DFT results

crystal & space group & functional & result \\
\hline
Ge1 O7 Ru2 & Pnma & r2SCAN+rVV10 & largest atomic moment 1.10 μB; magnetisation 0.00 T; lead of parallel spins over the best other order -213 meV per magnetic atom \\
yttrium titanium oxide YTi$_{2}$O$_{5}$ & Pmn2$_{1}$ & r2SCAN+U & largest atomic moment 0.59 μB; magnetisation 0.00 T \\